InGaZnO4 (amorphous), Zn atom (bonded to 4 O; 3.01 Å from the defect) at an O vacancy holding two H (charge 0; as one H on metal and a hydroxyl; the missing O was bonded to 3 In; nearest metals In at 2.0 Å, In at 2.1 Å, In at 2.3 Å, Zn at 3.0 Å and Zn at 3.2 Å) by LAK on r2SCAN geometries (remark: such values missed their lab check; a learned potential made the glass; it may ionize in a larger cell; includes a lasting rearrangement of the glass) => ⁶⁷Zn quadrupole coupling constant (C_Q) 30.0 MHz
a-In–Ga–Zn–O with cation ratio In:Ga:Zn = 1:1:2, Zn atom (bonded to 4 O; 3.80 Å from the defect) at an O vacancy (charge 0; the missing O was bonded to 1 In and 3 Zn; nearest metals In at 1.6 Å, Zn at 1.8 Å, Zn at 2.3 Å, Zn at 2.4 Å and Ga at 3.6 Å) by DFT (r2SCAN) (remark: such values missed their lab check; a learned potential made the glass) => ⁶⁷Zn quadrupole coupling constant (C_Q) 27.0 MHz, EFG asymmetry parameter η 0.72
amorphous InZnO_x (In/Zn = 1/2), Zn atom (bonded to 4 O at 1.89 to 2.04 Å), defect-free, quenched sample 2 by r2SCAN with semicore states (remark: such values missed their lab check; a learned potential made the glass) => ⁶⁷Zn quadrupole coupling constant (C_Q) -18.4 MHz
amorphous In-Ga-Zn oxide (In:Ga:Zn = 3:1:1), Zn atom (bonded to 4 O; 2.63 Å from the defect) at interstitial H (charge +1; as a hydroxyl; nearest metals Ga at 2.5 Å, Zn at 2.6 Å, In at 2.7 Å, In at 2.9 Å and In at 3.1 Å) by DFT (r2SCAN) (remark: such values missed their lab check; a learned potential made the glass) => ⁶⁷Zn quadrupole coupling constant (C_Q) -16.5 MHz, EFG asymmetry parameter η 0.65
amorphous In-Ga-Zn oxide (In:Ga:Zn = 1:3:6), Zn atom (bonded to 3 O and 1 H; to 4 O without the defect; 1.72 Å from the defect) at an O vacancy holding two H (charge 0; as two H on metals; the missing O was bonded to 1 Ga and 3 Zn; nearest metals Zn at 2.0 Å, Zn at 2.1 Å, Ga at 2.6 Å, Zn at 2.8 Å and Zn at 3.3 Å) by LAK on r2SCAN geometries (remark: such values missed their lab check; a learned potential made the glass) => ⁶⁷Zn quadrupole coupling constant (C_Q) -19.6 MHz
a-In–Ga–Zn–O with cation ratio In:Ga:Zn = 3:1:2, Zn atom (bonded to 4 O at 1.92 to 2.00 Å), defect-free, quenched sample 4 by HSE06 on r2SCAN geometries (remark: such values missed their lab check; a learned potential made the glass) => ⁶⁷Zn quadrupole coupling constant (C_Q) 13.1 MHz